First-principles data

crystal, symmetry, functional, electron effective mass [m_0]
SrSn5Te6, C2/m, r²SCAN, 0.14
Cd3Hg2SeTe4, I-4m2, r²SCAN+rVV10, 0.04